DFT results

transition-state theory on rev-vdW-DF2//r²SCAN+rVV10 predicts that the reaction EtSH → SEt* + H* (by S-H scission, opening one of the surface's Si-O bonds; EtSH = ethanethiol) on OH-terminated amorphous SiO$_2$ (4.1 OH nm⁻²) (1.45 nm² cell, gas at 10 Pa) (remark: this method missed its lab check on sticking probabilities; a lower path may exist; one patch of a glass that a learned potential made; the product can fall back, so it assumes a further step that takes 1 s; the slab has a lower form; with estimated vibrations) has a log10 of the net rate per site in s⁻¹, ignoring competing reactions (150 °C) of -15.4, a log10 of the net rate per site in s⁻¹, ignoring competing reactions (250 °C) of -15.1, a log10 of the net rate per site in s⁻¹, ignoring competing reactions (350 °C) of -14.8 and a log10 of the net rate per site in s⁻¹, ignoring competing reactions (450 °C) of -14.7.

transition-state theory on PBE0-D3(BJ) predicts that the gas-phase reaction Si(OMe)4 + HF → SiF(OMe)3 + MeOH (remark: not checked against measurements; the barrier from the reactants' complex may be much higher) has a log10 of the rate per molecule in s⁻¹ under 100 Pa of the co-reactant (200 °C) of -3.5, a log10 of the rate per molecule in s⁻¹ under 100 Pa of the co-reactant (300 °C) of -2.4 and a log10 of the rate per molecule in s⁻¹ under 100 Pa of the co-reactant (400 °C) of -1.6.

r²SCAN-D4//ωB97X-D3(BJ) gives electron-impact dissociative attachment of SnH$_2$(SiH$_3$) gas forming SnH(SiH$_3$) and H⁻ (remark: not checked against measurements) a thermochemical threshold energy at 0 K of 1.57 eV.

rev-vdW-DF2 gives CH$_3$C(C)NC adsorbed on the Al/Co termination of CoAl(110) (remark: the program warned about an electronic state) a net Bader charge on the adsorbate of -1.68 e, a work function change on adsorption (one adsorbate per 0.91 nm²) of -0.19 eV and a highest harmonic wavenumber of the adsorbate of 3039 cm-1.

LAK on r²SCAN geometries predicts that a Ga atom (bonded to 4 O; 3.37 Å from the defect) at an O vacancy holding one H (charge -1; as H on metal; the missing O was bonded to 2 In and 2 Zn; nearest metals Zn at 2.0 Å, In at 2.3 Å, In at 2.4 Å, Ga at 2.5 Å and Zn at 2.6 Å) in amorphous mixed oxide of indium, gallium and zinc in the atomic proportions 3:1:1 (remark: such values missed their lab check; a learned potential made the glass; it may ionize in a larger cell; metals trap two of the electrons, and in HSE06 such forms are almost never as stable as charge +1; the sign means little, as η is near 1) has a quadrupole coupling C_Q of ⁷¹Ga of 18.3 MHz.

DFT-r2SCAN gives the 180-degree domain wall lying in (010) in ferroelectric Pca21 ZrO$_2$ (with the tetragonal pattern kept and the polar layers in register) (remark: not checked against measurements; the cell's two walls differ) a wall energy of 296 mJ/m² and a barrier for the whole wall to move one step (with oxygen crossing the cation plane) of 489.4 mJ/m².

DFT-r2SCAN predicts that SnS-structured monolayer GeS (at -2% strain along the armchair axis with the other axis held, relaxed from a polar start) (remark: not checked against measurements) has a valence band maximum relative to the vacuum above of -5.307 eV and a conduction band minimum relative to the vacuum above of -3.329 eV.

r²SCAN ΔSCF on r²SCAN+rVV10 geometries gives a surface O atom (bonded to 3 Hf, and to Si of the adsorbate; 1.3 Å below the adsorbate-free surface's top heavy atom) beside the adsorbed product of the step O-H* + SiPh(OMe)3 → O-SiPh(OMe)2* + MeOH on surface-hydroxylated m-HfO$_2$($\bar{1}$11) (2.3 OH_t and 2.3 OH_br per nm²) (coverage 0.76 per nm²) (remark: its lab check passed, but had no case like this; the product may have lower forms) a core-level O 1s binding energy (from the vacuum level of the adsorbate-free surface, calibrated to one measured line) of 535.56 eV, a core-level O 1s binding-energy shift (relative to the substrate's own line) of 0.36 eV, an initial-state part of the O 1s shift (relative to the substrate's own line) of -0.04 eV and a final-state (screening) part of the O 1s shift (relative to the substrate's own line) of 0.40 eV.

DFT-HSE06 gives H$_{i}$ in germanium-I (at the measured lattice, charge +1, D3d symmetry) a mean distance from H to 2 Ge neighbours (for the defect's H, 64-site cell, one k-point) of 1.648 Å.

LC-ωPBE-D3(BJ)/SMD//B3LYP-D4 with no outer waters and a literature proton hydration energy predicts that the reaction [MoO$_3$(OH)]⁻(aq) ⇌ [MoO$_4$]²⁻(aq) + H⁺(aq) (remark: the same calculation in ωB97M-V/SMD missed its lab check; the method's mean absolute error on like measurements is 4.1 log units) has a pKa at 25 °C of 11.8.

PBEsol + Landauer transport predicts that P substituting for Al at the Σ3 (112)[1$\bar{1}$0] symmetric tilt grain boundary in CsCl-type RuAl (4.59 solute atoms per nm²) (remark: the same calculation in r2SCAN missed its lab check on pure metals' clean boundaries; the solute hardly binds there; the solute's site lies off the boundary plane; may not be converged) has a specific resistance added to the clean boundary's of 0.203 fΩ m², a specific resistance of 0.825 fΩ m², a mean electron reflection probability of 53.0 % and a Landauer conductance per area of 0.6426 ×10¹⁵ S/m².

r²SCAN-D4/SMD//B3LYP-D4 gives Si–Si bond rupture in aqueous medium with F⁻ as the etching species (silicon represented by the cluster Si(OH)F$_2$–SiH$_3$) (3 further explicit waters, etchant at 1 mol/L, an alternative to the lowest path found, associative path) (remark: this method missed its lab check) a Gibbs energy barrier at 25 °C (largest rise from the reactants or any minimum reached first) of 71.1 kJ/mol.

r²SCAN+rVV10 gives wurtzite AlN with B on 4.17% of the cation sites and La on 4.17% of the cation sites (stress-free, one quasi-random Al44B2La2N48 cell) (remark: this method missed its lab check) an optical permittivity perpendicular to c of 4.49 and an optical permittivity along c of 4.64.

RPBE//r²SCAN+rVV10 predicts that the removal of one surface atom as SiF4(g) on restructured bare (0001)-oriented beta-Si$_3$N$_4$ surface after exchanging 2.7 × 10¹⁴ N atoms/cm² for 3 F apiece (1.50 nm² cell) (remark: not checked against measurements; a rebuilt layer, which a real surface needn't reach; an upper bound; this coverage is unstable against its neighbours, or a lower structure was missed) has a removal energy (at the easiest site found, with any ligands taken from the surface) of 4.11 eV.

scalar-relativistic r²SCAN gives a neutral Si atom interacting with a neutral Mo atom in vacuum (lowest electronic state found, the interaction energy over the bare nuclei's repulsion) (remark: not checked against measurements) a screening function (0.5 Å apart) of 0.0667, a screening function (0.6 Å apart) of 0.0452, a screening function (0.7 Å apart) of 0.0324, a screening function (0.8 Å apart) of 0.0238, a screening function (0.9 Å apart) of 0.0174 and a screening function (1 Å apart) of 0.0124.

r²SCAN with HSE06 band edges predicts that W$_{Al}$ in monoclinic Al$_7$BN$_8$ (space group Cm, monoclinic) (an ordered alloy, on the 4b site with 4 N neighbours at a mean 1.90 Å) (remark: such peaks were too low in GaN) has an emission peak if radiative (hole capture at charge +1) of 1.63 eV.